Task: estimate the HSE result for hexagonal Ga4SiC4 in P63mc (+1.5% (0001) biaxial strain, out-of-plane dimension fixed).
Answer: average nearest-neighbor distance 1.980 Å, distance from carbon to the closest atom in its first coordination shell 1.887 Å and longest C–X distance (X = first-shell neighbor) 2.191 Å

Q: What does r²SCAN give for orthorhombic Ba3Sr5Mg in Imm2 (+1.5% (010) biaxial strain, out-of-plane dimension fixed)?
A: The average nearest-neighbor distance is 4.043 Å, the distance from magnesium to the closest atom in its first coordination shell is 3.954 Å and the longest Mg–X distance (X = first-shell neighbor) is 3.993 Å.

Q: What does r²SCAN give for Pb4Si7C in Pm (on the lattice of Sn4Si7C)?
A: The average nearest-neighbor distance is 2.312 Å and the mean bond length between the Pb site and its 4 nearest neighbours is 2.651 Å.

Q: What does HSE give for wurtzstannite copper cadmium germanium sulfide (+1% (010) biaxial strain, out-of-plane dimension fixed)?
A: The average nearest-neighbor distance is 2.302 Å, the distance from sulfur to the closest atom in its first coordination shell is 2.237 Å and the longest S–X distance (X = first-shell neighbor) is 2.580 Å.